DFT results

Formula, Method, Remark, Result
an adatom of Ni on free-standing monolayer 2H-WSe2, rev-vdW-DF2, not checked against measurements, formation energy when neutral (from fcc Ni) 2.08 eV
N on S's site beside N on S's site in the same plane in free-standing monolayer 2H-MoS2, HSE06, "a lower bound, as the guest's own compounds aren't counted; not checked against measurements", "formation energy when neutral (Mo-rich, with N from N2 gas) 1.47 eV; formation energy when neutral (S-rich, with N from N2 gas) 4.39 eV"